compound  symmetry  system  method  remark  result
ZrN  P63/mmc  -1.5% biaxial strain in the (0001) plane, other dimensions held  WC  -  DOS within ~0.2 eV of E$_{F}$ 0.277 states/eV per atom
AlInSe$_{3}$  R32, no. 155  -  PBE  -  heat of formation -0.60 eV/atom
HfO$_{4}$V  I$\bar{4}$m2, no. 119  spins alternating (110) planes  PBEsol  doubtful  DOS within ~0.4 eV of E$_{F}$ 0.509 states/eV per atom
SnTe$_{4}$Ti  P2/m, no. 10  on the lattice of ZrSnTe4  rSCAN  -  DOS within ~0.2 eV of E$_{F}$ 0.436 states/eV per atom